Computed values

According to r2SCAN+U+rVV10, RbFeBr3 (C2/c, #15) has a V_zz at the Rb nucleus of 1.37 ×10²¹ V/m², a rubidium electric field gradient (EFG) asymmetry parameter of 0.58, a Rb quadrupolar coupling magnitude of 4.41 MHz, a highest zero-field quadrupole resonance frequency of the Rb nuclei of 2.33 MHz, a V_zz at the Fe nucleus of 18.3 ×10²¹ V/m² and an iron electric field gradient (EFG) asymmetry parameter of 0.23.